DFT results

With DFT (r2SCAN), we obtain for the (0 0 1) surface of tetragonal CuHf4P (P4/mcc, #124) (outermost layer CuP, subsurface 4 Hf and, on the other side, outermost layer 4 Hf, subsurface CuP) a mean surface energy of 1.97 J/m² and a mean tensile surface stress averaged over directions of 1.0 N/m. Calculations on the scandium-yttrium pair (Sc_Zr–Y_Zr) in baddeleyite (O2Zr) with DFT (r2SCAN) yield a lowest energy found relative to the nearest pair (charge -2, 4.56 Å apart) of -0.02 eV. With DFT (r2SCAN), we obtain for the (100) surface of La3Rh4Sn13 (Pm-3n) (ending in half a plane of Sn over 2 Sn and LaRh4 and, on the other side, ending in half a plane of Sn over La2Sn5) a mean surface energy of 0.92 J/m² and a mean tensile surface stress averaged over directions of 1.6 N/m. With DFT (r2SCAN), we obtain for the (01-15) surface of rhombohedral Hf2Ru3Sb2 (R3m, #160) (outermost layer Hf, subsurface Ru and Sb and, on the other side, outermost layer Sb, subsurface Ru and Hf) a mean surface energy of 1.92 J/m² and a mean tensile surface stress averaged over directions of 1.7 N/m. Calculations on the carbon-vacancy pair (C_N–Vac_N) in β-N4Si3 (P63/m, #176) with hybrid DFT (HSE06) yield a transition level above valence band (-2/-3) of 5.62 eV and a transition level below conduction band (-2/-3) of 0.16 eV. With DFT (r2SCAN), we obtain for the (110) surface of CuCo4GaS8 (F-43m) (ending in 2 S over 2 Co, from the bulk band edges) an ionization potential of 6.13 eV. With DFT (r2SCAN), we obtain for Zr in dilute solid solution in fluorite-type CoSi2 (remark: it replaces Si) a heat of solution at saturation of 2.42 eV and a change of volume of 12.6 Å³ per solute atom. Calculations on Pm on Ba's site in Ba3V2O8 (R-3m) (site 6c at 0 0 0.21) with r2SCAN with HSE06 band edges yield a unpaired electrons outside 4f shells (charge +1) of 0.00 and a unpaired electrons outside 4f shells (charge 0) of 1. With DD-RSH-CAM, we obtain for aluminum incorporated on the zinc sublattice (Al_Zn) in stannite CuInSe4Zn2 a transition level above valence band (+1/0) of 1.99 eV and a transition level below conduction band (+1/0) of 0.01 eV. With hybrid DFT (HSE06), we obtain for the (0 0 1) surface of monoclinic CrP4 (C2/c, #15) (outermost layer 2 P, subsurface Cr, from the bulk band edges) an electron affinity of 4.40 eV. Calculations on hydrogen in an interstitial position (H_i) in monoclinic Ca9CdO10 (C2/m, #12) with DD-RSH-CAM yield a transition level above valence band (+1/-1) of 4.81 eV and a transition level below conduction band (+1/-1) of 1.69 eV. With hybrid DFT (HSE06), we obtain for the (1 0 0) surface of NaCl-type MgSe (outermost layer MgSe, subsurface MgSe, from the bulk band edges) an ionization potential of 5.69 eV. With r2SCAN+rVV10, we obtain for the (0 0 1) surface of monoclinic Ge4STe3 (P2/c, #13) (outermost layer Ge, subsurface Ge and Te3S) a tensile surface stress averaged over directions of 0.3 N/m. Calculations on fluorine incorporated on the tellurium sublattice (F_Te) in monoclinic CdTe2Zn (Cm, #8) (2a (0.05, 0, 0.7), allowed μ_i giving the lowest defect ΔH_f) with r2SCAN+rVV10 with HSE06 band edges yield a formation energy with Fermi level in mid gap of 1.57 eV. Calculations on the carbon-vacancy pair (C_O–Vac_O) in monoclinic HfO2 (P21/c, #14) with DFT (r2SCAN) (remark: C_O–v_O(+6) may not be converged) yield a metastable transition level above valence band (+7/+6) of -0.34 eV and a metastable transition level above valence band (+6/+5) of 1.65 eV. Calculations on the (11-20) surface of rhombohedral IrMgO6Sr3 (R-3c, #167) (outermost layer 2 Sr, subsurface 2 O) with DFT (r2SCAN) yield a moment within spheres of topmost atoms (Ir) of 0.46 μB. With DFT (r2SCAN), we obtain for the (0 0 1) surface of orthorhombic AlHo2 (Pnma, #62) (outermost layer Ho, subsurface Al) a work function of 2.86 eV. Calculations on arsenic incorporated on the selenium sublattice (As_Se) in orthorhombic B2BaSe6 (Cmce, #64) (Wyckoff position 16g (0.21, 0.19, 0.59)) with r2SCAN with HSE06 band edges yield a zero phonon line (electron capture at charge 0) of 1.56 eV, a relaxation energy (electron capture at charge 0) of 0.57 eV, a mean phonon energy (electron capture at charge 0) of 26 meV, a classical barrier to nonradiative capture (electron capture at charge 0) of 0.42 eV, an emission peak if radiative (electron capture at charge 0) of 0.98 eV and an emission width at 300 K (electron capture at charge 0) of 0.42 eV. With DFT (r2SCAN), we obtain for Ni in dilute solid solution in rock-salt NZr (remark: it replaces N) a heat of solution at saturation of 1.63 eV and a change of volume of 10.1 Å³ per solute atom. Calculations on Pt migration by the interstitial mechanism in YPt2B (P6222) (path: the easiest that leads in all three directions) with r2SCAN on a learned potential's paths yield a migration barrier in all three directions of 0.37 eV. Calculations on dilute boron incorporated on the silicon sublattice (B_Si) in tetragonal Nb3Si (I-4, #82) with DFT (r2SCAN) (remark: with a chemical potential of -1.97 eV for the replaced atom) yield a heat of solution from its element of -1.11 eV. Calculations on the (1 0 1) surface of tetragonal GaMoTaTi (P4mm, #99) (outermost layer half a layer of Mo, subsurface Ti) with DFT (r2SCAN) yield a work function of 3.60 eV. Calculations on aluminum incorporated on the magnesium sublattice (Al_Mg) in tetragonal MgSe2Zn (I-42d, #122) (at the defect's most favorable μ limit) with r2SCAN+rVV10 with HSE06 band edges yield a formation energy with Fermi level at valence band top (charge +1) of -1.86 eV, a formation energy with Fermi level at valence band top (charge 0) of 1.16 eV and a formation energy with Fermi level at valence band top (charge -1) of 4.74 eV. Calculations on tellurium incorporated on the iodine sublattice (Te_I) in orthorhombic I3Rb (Pnma, #62) (4c lattice site at (0.13, 0.25, 0.54) in reduced coordinates) with r2SCAN+rVV10 with HSE06 band edges (remark: further charges may be stable) yield a transition level above valence band (+1/-1) of 1.04 eV and a transition level below conduction band (+1/-1) of 1.54 eV.